DFT results

## bare wurtzite ZnO(10-10), recoil ejection of Zn from the surface, kick 50° from the outward normal at a random open azimuth to the Zn atom, which has 3 Zn-O bonds to the surface and lies 0.34 Å below the highest atom, 1.34 nm² cell at 0 K, one trajectory after a recoil of 10.81 eV
r²SCAN molecular dynamics results
remark: may be off, as the trajectory didn't conserve energy well
Zn restoring force (t = 14.52 fs): 0.54 eV/Å
Zn restoring force (t = 29.77 fs): 2.84 eV/Å
Zn restoring force (t = 45.56 fs): 1.66 eV/Å
Zn restoring force (t = 65.9 fs): 1.61 eV/Å
Zn restoring force (t = 94.42 fs): 0.97 eV/Å
Zn restoring force (t = 127.39 fs): 0.49 eV/Å